Computed values

When monoclinic Sn₂Zn₂As₃Sb (C2) is calculated with r2SCAN, the formation energy is -0.21 eV/atom.
We ran HSE06 on tetragonal chromium germanide (CrGe₂) (I4/mmm) and found that its formation energy is 0.39 eV/atom.
When HgCdSe2 (Pmc21) is calculated with LDA (remark: doubtful: it includes the strain energy of another functional's geometry), the formation energy is -0.36 eV/atom.
We ran r2SCAN on monoclinic Ga₂Cs₂As₂O (C2/m) and found that its formation energy is -0.99 eV/atom.
In experiments on MgGa2 (phase not stated), the formation enthalpy is -34.2 kJ/mol (referred to solid Mg and solid Ga). We ran r2SCAN on rhombohedral intermetallic MgGa₂ (R3̄m) and found that its formation energy is 0.01 eV/atom.
We ran LAK on rhombohedral scandium titanium nitride (ScTiN₂) (R3̄m) (remark: doubtful: it includes the strain energy of another functional's geometry) and found that its formation energy is -1.97 eV/atom.
We ran HSE06 on tetragonal Ca₂SrNAs (P4/mmm) and found that its formation energy is -1.06 eV/atom.
Experimentally, HfSi (Pnma) has a formation enthalpy of -142 kJ/mol (298 K). When orthorhombic hafnium monosilicide (Cmcm) is calculated with HSE06 (remark: doubtful: it includes the strain energy of another functional's geometry), the formation energy is -0.87 eV/atom.
We ran r2SCAN on tetragonal intermetallic HfTiHg (P4/nmm) and found that its formation energy is -0.01 eV/atom.
When Zr4RuPd (P4/mmm) is calculated with TM (remark: doubtful: it includes the strain energy of another functional's geometry), the formation energy is -0.43 eV/atom.
When tetragonal Al₆PAs₅ (P4̄m2) is calculated with r²SCAN+rVV10 (remark: doubtful: it includes the strain energy of another functional's geometry), the formation energy is -0.62 eV/atom.
When rhombohedral intermetallic InY₄Zn₂Al (R3̄m) is calculated with PET-OMAD-S (machine-learned potential), the formation energy is -0.43 eV/atom.
When NaAu3ZrSe4 (P-43m) is calculated with r2SCAN, the formation energy is -0.69 eV/atom.
We ran PET-OMAD-S (machine-learned potential) on tetragonal scandium indium nitride (ScInN₂) (I4₁/amd) and found that its formation energy is -0.91 eV/atom.
When Ni4NbV3 (I4/mmm) is calculated with HSE06, the formation energy is -0.08 eV/atom.
When hexagonal magnesium copper tin germanide (Mg₄Cu₂SnGe) (P6̄m2) is calculated with r2SCAN, the formation energy is -0.01 eV/atom.